Simulation summary

rutile NbO2 (space group P42/mnm), (100) surface; r2SCAN meta-GGA; r²SCAN ΔE_ads(F) -1.981 eV
(1 0 1)-oriented TiNiSi-type MnCoSi surface; r2SCAN meta-GGA; r²SCAN ΔE_ads(F) -1.568 eV
(0 1 0)-oriented B19 WIr surface, slab: large; r2SCAN meta-GGA; r²SCAN ΔE_ads(F) -1.54 eV
(1 0 0)-oriented ScCu4Sn surface (space group F-43m), slab: large; r2SCAN meta-GGA; r²SCAN ΔE_ads(F) -2.478 eV
(0001)-oriented Y2Fe3Al surface (space group R-3m); r2SCAN meta-GGA; r²SCAN ΔE_ads(F) -2.357 eV
Ti2VPd (space group P4/mmm), (001) surface; r2SCAN meta-GGA; r²SCAN ΔE_ads(F) -2.501 eV
Hf4N5 (space group I4/m); r2SCAN meta-GGA; r²SCAN ΔE_ads(F) -2.288 eV
(1 1 1)-oriented La2IrCu3 surface (space group Fmmm); r2SCAN meta-GGA; r²SCAN ΔE_ads(F) -2.479 eV
La2Ni2Au (space group Cmmm), (010) surface; r2SCAN meta-GGA; r²SCAN ΔE_ads(F) -2.044 eV
(0001)-oriented Hf5Ga2C3 surface (space group R-3m); r2SCAN meta-GGA; r²SCAN ΔE_ads(F) -3.314 eV
(1 0 0)-oriented ZrTa2C surface (space group Cmmm); r2SCAN meta-GGA; r²SCAN ΔE_ads(F) -2.748 eV
HfTa5C4 (space group C2/m), (100) surface, slab: large; r2SCAN meta-GGA; r²SCAN ΔE_ads(F) -2.50 eV
(1 0 0)-oriented Hf3ZrN3 surface (space group I-43m); r2SCAN meta-GGA; r²SCAN ΔE_ads(F) -2.798 eV
Ta6Nb (space group R-3); r2SCAN meta-GGA; r²SCAN ΔE_ads(F) -2.162 eV
(1 1 0)-oriented Zr3Se surface (space group P4_2/n); r2SCAN meta-GGA; r²SCAN ΔE_ads(F) -2.862 eV
(10-10)-oriented ZrMn2 surface (space group P6_3/mmc); r2SCAN meta-GGA; r²SCAN ΔE_ads(F) -2.519 eV
Hf2Ta2C3 (space group C2/m); r2SCAN meta-GGA (remark: −2.86 eV on another face); r²SCAN ΔE_ads(F) -2.111 eV
(10-10)-oriented Li5Ni9P7 surface (space group P-6); r2SCAN meta-GGA; r²SCAN ΔE_ads(F) -1.329 eV
(1 0 0)-oriented Ti3TaN4 surface (space group Pm-3m); r2SCAN meta-GGA; r²SCAN ΔE_ads(F) -2.17 eV
(0 0 1)-oriented Zr2CuSb3 surface (space group P-4m2); r2SCAN meta-GGA; r²SCAN ΔE_ads(F) -0.817 eV
SmTiCo11 (space group Imm2), (101) surface, slab: large; r2SCAN meta-GGA; r²SCAN ΔE_ads(F) -2.064 eV
ThCu3 (space group Cmcm), (100) surface, slab: large; r2SCAN meta-GGA; r²SCAN ΔE_ads(F) -2.765 eV
(2 1 1)-oriented Zr4MnCu surface (space group I422), slab: large; r2SCAN meta-GGA; r²SCAN ΔE_ads(F) -2.707 eV
(11-20)-oriented ZrAgIn surface (space group P-6m2), slab: large; r2SCAN meta-GGA; r²SCAN ΔE_ads(F) -2.445 eV